At the HSE06 ΔSCF on r²SCAN+rVV10 geometries level, an O atom (in C12H14O3Y; bonded to O and C; one of 2 alike) of the adsorbed product of the step O-Y(MeCp)2* + O3 → O-Y(MeCp)(MeCpO3)* (earlier: Y(MeCp)3 binds at O-H and loses MeCp as MeCpH) on α-cristobalite SiO2(101) with 4.9 single silanols per nm² (coverage 0.61 per nm²) (remark: not checked against measurements; the product may have lower forms; less sure, as electrons probably drifted into a level that the hole pulls down) shows an O 1s BE shift (reference: O attached to O in O₃ vapor) of -2.91 eV.
According to HSE06 on r²SCAN geometries, an O atom (neighbours Ga at 1.83 Å (which has 4 O), Ga at 1.84 Å (4 O), In at 2.46 Å (6 O); 2.91 Å from the defect) at an O vacancy (charge +1; the missing O was bonded to 3 Ga; nearest metals Ga at 1.6 Å, Ga at 1.8 Å, Ga at 2.1 Å, In at 3.1 Å and Ga at 3.6 Å) in amorphous ternary oxide containing indium and gallium in a mole ratio of 1 to 2 (remark: not checked against measurements; a learned potential made the glass; it may ionize in a larger cell; this form is never the stable one in HSE06) has an isotropic hyperfine interaction constant of the ¹⁷O nucleus of -59.4 MHz, a principal value of A(¹⁷O) with the smallest magnitude of -48.7 MHz, a principal ¹⁷O HFCC (middle in magnitude) of -49.2 MHz and a largest-magnitude ¹⁷O A-tensor principal component of -80.4 MHz.
At the B3LYP-D4/C-PCM level, the first reaction intermediate formed when HF breaks the Si-O bond of SiF₃-OSi(OH)₃ (a model cluster for SiO₂) in water (2 further explicit waters, etchant at 1 mol/L, associative path; at this point: adduct) shows an interatomic distance r(Si-O) for the bond to the departing group of 1.651 Å.
According to LAK on r²SCAN geometries, an O atom (bonded to 2 In and 1 Ga; 2.99 Å from the defect) at an O vacancy (charge +2; the missing O was bonded to 4 In; nearest metals In at 2.3 Å, In at 2.4 Å, In at 2.5 Å, In at 2.8 Å and In at 3.0 Å) in amorphous In-Ga oxide (In:Ga = 2:1) (remark: such values missed their lab check; a learned potential made the glass) has an electric quadrupole coupling constant C_Q of the O-17 nucleus of 4.65 MHz.